DFT results

La3Rh2Pt2Ge4 (Immm) | r2SCAN | Re εr at 633 nm wavelength 2.8 | imaginary part of the relative permittivity at 633 nm 12
La2ZrTe5 (Pnma) | r2SCAN+rVV10 shifted to the HSE06 gap | real part of the refractive index for E ∥ a at 589 nm 4.34 | refractive index nb at 589 nm 3.81 | refractive index at 589 nm for light polarized along c 4.12